DFT results

Y2Cu12Al5 [R-3m, #166] was studied in r²SCAN, where its ε2 at 0.5 eV excluding the intraband (Drude) term equals 137, its ε2 at 0.75 eV excluding the intraband (Drude) term equals 81, its ε2 at 1 eV excluding the intraband (Drude) term equals 50, its ε2 at 1.25 eV excluding the intraband (Drude) term equals 32, its ε2 at 1.5 eV excluding the intraband (Drude) term equals 18 and its ε2 at 2 eV excluding the intraband (Drude) term equals 12.
Within r²SCAN, BaPd4In2Sn [R-3m] (remark: metallic, and in good metals electrons carry most of the heat) is found to have a bulk/shear modulus ratio of 3.43, a speed of sound (longitudinal) of 3.33 km s⁻¹, a transverse elastic wave velocity vt of 1.53 km s⁻¹, a Debye velocity of 1.72 km s⁻¹, a T_Debye of 183 K and a κL,min of 0.45 W m-1 K-1.
Fe2RhIr3 [Cmcm, #63] was studied in r²SCAN, where its nearest-neighbour Fe–Ir distance equals 2.65 Å and its nearest-neighbour Rh–Ir distance equals 2.66 Å.
KTlBaF6 [P-31c] was studied in r²SCAN, where its Bader partial charge averaged over K sites equals 0.90 e, its Bader partial charge averaged over Tl sites equals 1.93 e, its Bader partial charge averaged over Ba sites equals 1.76 e and its Bader partial charge averaged over F sites equals -0.76 e.
Mn3GeC [Cmcm, #63] was studied in r²SCAN, where its bulk modulus equals 127 GPa.
Within r²SCAN, Nb4C2AsP [P-6m2, #187] is found to have a plasma frequency ωp of 5.07 eV, an RMS Fermi velocity of 6.24 ×10⁵ m/s, a ρ0 × λ of 12.5 ×10⁻¹⁶ Ω m², a minimum plasma energy ħω_p of 4.88 eV, a Drude plasma energy (maximum over directions) of 5.44 eV and a resistivity–mean free path product along the best axis of 11.5 ×10⁻¹⁶ Ω m².
Within r²SCAN, Na4Li5(BO3)3 [C2/c, #15] is found to have a hole band mass in a direction inclined at 4° to [001] of 6.9 m₀, a mh* along b of 16 m₀ and a hole effective mass at 4° from the a* axis of 39 m₀.
LaFe2Ga [Pmma] was studied in r2SCAN+SOC, where its net spin magnetization equals 0.66 T.
Li3AgS2 [Ibam, #72] was studied in r2SCAN shifted to the HSE06 gap, where its refractive index extrapolated to infinite wavelength equals 2.17, its ion-clamped dielectric constant equals 4.69, its n(589 nm) equals 2.26, its birefringence in the long-wavelength limit equals 0.013, its birefringence at 589 nm equals 0.020 and its νd equals 16.
SbTeCl [P3m1, #156] was studied in r2SCAN+rVV10 shifted to the HSE06 gap, where its ordinary index no at 589 nm (E ⊥ c) equals 4.31 and its n (E ∥ c, λ = 589 nm) equals 3.53.
K3WOS3Cl [Pca21, #29] was studied in r2SCAN+rVV10, where its bulk/shear modulus ratio equals 1.76, its speed of sound (longitudinal) equals 3.53 km s⁻¹, its transverse elastic wave velocity vt equals 2.01 km s⁻¹, its Debye velocity equals 2.23 km s⁻¹, its T_Debye equals 224 K and its κL,min equals 0.48 W m-1 K-1.
Within r²SCAN, MgHf3Pd4 [P4/mmm, #123] is found to have an ε′(633 nm) of -3.8 and an imaginary part of the dielectric function at 633 nm of 6.7.